{"formula": "Fe₂CoAlC", "sg": "P4/mmm, tetragonal", "xc": "DFT (LDA)", "remark": "doubtful", "shear modulus (VRH average) [GPa]": 162.5, "Hill-averaged Young's modulus [GPa]": 406.3, "single-crystal elastic constant C11 [GPa]": 599.0, "single-crystal elastic constant C12 [GPa]": 122.0, "single-crystal elastic constant C13 [GPa]": 121.1, "single-crystal elastic constant C33 [GPa]": 520.9}
{"formula": "Sc8Te3Se9", "sg": "C2", "case": "+3% biaxial strain in the (010) plane", "xc": "MACE-MPA-0 (machine-learned potential)", "total energy per atom referenced to zero strain [meV atom⁻¹]": 11.39, "mean in-plane stress (negative in compression) [GPa]": 2.229}
{"formula": "La₄PtO₈", "sg": "Cmmm, orthorhombic", "case": "at 6 GPa", "xc": "DFT-HSE06", "theoretical minimum direct band gap [eV]": 3.502}
{"formula": "HgGaBr4", "sg": "P-1", "xc": "MACE-MPA-0+D3(BJ) (machine-learned potential)", "E_form [eV/atom]": -0.97}
{"formula": "Li₂MgCoN₂", "sg": "R3m, rhombohedral", "xc": "PET-OMat-S (machine-learned potential)", "remark": "not the ground state", "E_form [eV/atom]": -0.31}
{"formula": "Mn3Si", "sg": "Fm-3m", "xc": "DFT-r2SCAN", "net magnetization [μB per atom]": 1.77}
{"formula": "CoNi6Ga", "sg": "P4/mmm", "xc": "PBEsol+DMFT", "largest screened d-shell local moment in the paramagnetic phase [μB]": 1.346, "max. instantaneous d moment [μB]": 1.774, "quasiparticle mass enhancement factor m*/mb": 2.631}
{"formula": "bromoform (CHBr₃)", "sg": "P6₃, hexagonal", "case": "at 4.5 GPa", "xc": "DD-RSH-CAM", "theoretical Eg [eV]": 5.78}
{"formula": "BaCo6As2", "sg": "P4/mmm", "case": "+2.4% biaxial strain in the (001) plane", "xc": "DFT (LDA)", "mean density of states in a window of roughly ±0.2 eV centred on EF [states/eV per atom]": 1.125, "near-EF spin polarization [%]": -25.44, "maximum local spin moment [μB]": 1.686}
{"formula": "La₄AsS₇", "sg": "P4̄m2, tetragonal", "xc": "SevenNet-0 (machine-learned potential)", "E_form [eV/atom]": -1.74}
{"formula": "Sn4GeS4Se6", "sg": "P3m1", "case": "+1.2% uniaxial strain along [0001]", "xc": "MACE-MPA-0+D3(BJ) (machine-learned potential)", "average volume per atom [Å3/atom]": 23.9}
{"formula": "YIrAl6", "sg": "P4/mmm", "xc": "r²SCAN-L", "mean density of states in a window of roughly ±0.2 eV centred on EF [states/eV per atom]": 0.336}